First-principles data

BaLa4(101) slab [No. 139], 11.0 Å film / HSE (remark: doubtful: it includes the strain energy of another functional's geometry) / E_surf 0.7 J m-2
Mg3Ag2Ga4Al2(10-10) slab [No. 164], 7.6 Å film / r2SCAN+D4 (remark: doubtful: it includes the strain energy of another functional's geometry) / E_surf 1.2 J m-2
Mo6Cr7(10-11) slab [No. 166], 12.3 Å film / r²SCAN / E_surf 3.2 J m-2
ordered YAs0.2Sb0.8(100) slab [No. 139], 6.4 Å film / r²SCAN / E_surf 1.2 J m-2
MgTi(101) slab [No. 129], 10.9 Å film / HSE (remark: doubtful: it includes the strain energy of another functional's geometry) / E_surf 1.5 J m-2
RbCaCO3F(11-20) slab [No. 187], 7.7 Å film / r²SCAN / E_surf 0.5 J m-2
Ti2Pt2GaSb [I-42d], (110) surface, 8.6 Å film / PET-OMat-S+D3(BJ) (machine-learned potential) / E_surf 2.1 J m-2
PtNiCu2Al6(010) slab [No. 8], 6.2 Å film / MS0 (remark: doubtful: it includes the strain energy of another functional's geometry) / E_surf 1.5 J m-2
Cu7GaSi2 [I4/mmm], (100) surface, 4.0 Å film / GGA-PBEsol (remark: doubtful: the cells may differ in a second way, such as a distortion that only some of them made, so their differences needn't come from the stated change) / E_surf 1.1 J m-2
ScAgSe2(100) slab [No. 19], 6.0 Å film / r²SCAN / E_surf 0.6 J m-2
HfTiSi(001) slab [No. 129], 14.5 Å film / r2SCAN+SOC / E_surf 2.0 J m-2
Sc3NiZn2(010) slab [No. 65], 13.7 Å film / HSE (remark: doubtful: it includes the strain energy of another functional's geometry) / E_surf 1.4 J m-2
TaPt5 [Cmmm], (010) surface, 17.7 Å film / r2SCAN+SOC (remark: doubtful: it includes the strain energy of another functional's geometry) / E_surf 1.7 J m-2
ordered ZnS0.25Se0.75(11-20) slab [No. 156], 9.8 Å film / r2SCAN+D3(BJ)-ATM / E_surf 0.5 J m-2
MgZrRh [Pnma], (001) surface, 4.1 Å film / PET-MAD-S 1.6 (machine-learned potential) / E_surf 1.9 J m-2
monoclinic TbHO2(010) slab, 3.6 Å film / GGA-PBEsol / E_surf 0.8 J m-2
V2CuGa(001) slab [No. 11], 8.3 Å film / HSE (remark: doubtful: it includes the strain energy of another functional's geometry) / E_surf 1.3 J m-2
NaCaClBr2 [Cmcm], (100) surface, 4.1 Å film / PET-OMat-S (machine-learned potential) / E_surf 0.2 J m-2
Pt2Ag3(101) slab [No. 139], 11.0 Å film / r²SCAN / E_surf 1.3 J m-2
MgZrO3(11-20) slab [No. 148], 8.0 Å film / r²SCAN / E_surf 1.7 J m-2
alpha-CaF2(311) slab, 8.2 Å film / r2SCAN+D4 / E_surf 1.2 J m-2 [measured: CaF2 (Fm-3m): surface energy 0.45 J/m² (experimental)]
Pt2Pd3Zn2 [C2/m], (100) surface, 13.1 Å film / r2SCAN+SOC (remark: doubtful: it includes the strain energy of another functional's geometry) / E_surf 1.8 J m-2
Au3Ag7(100) slab [No. 12], 14.4 Å film / GGA-PBEsol / E_surf 1.2 J m-2
SrGaAlSe4(100) slab [No. 125], 15.3 Å film / PET-OMat-S (machine-learned potential) / E_surf 0.2 J m-2
FeCo4Ge(100) slab [No. 12], 14.9 Å film / HISS (remark: doubtful: it includes the strain energy of another functional's geometry) / E_surf 1.0 J m-2
Cu6Al(11-20) slab [No. 166], 6.5 Å film / GGA-PBEsol / E_surf 1.6 J m-2
CsPtF6 [R-3m], (11-20) surface, 12.0 Å film / r2SCAN+SOC (remark: doubtful: it includes the strain energy of another functional's geometry) / E_surf 0.1 J m-2
Pt4CuGa(100) slab [No. 12], 11.0 Å film / HSE (remark: doubtful: it includes the strain energy of another functional's geometry) / E_surf 1.8 J m-2
Zr2GaN(11-20) slab [No. 160], 6.4 Å film / r²SCAN / E_surf 1.8 J m-2
Sr2MgBi2(100) slab [No. 36], 4.9 Å film / PET-MAD-S 1.6 (machine-learned potential) / E_surf 0.7 J m-2
AgZnPS4(100) slab [No. 82], 14.2 Å film / GGA-PBEsol / E_surf 0.3 J m-2
KScTi2O6(001) slab [No. 15], 11.7 Å film / GGA-PBEsol / E_surf 0.7 J m-2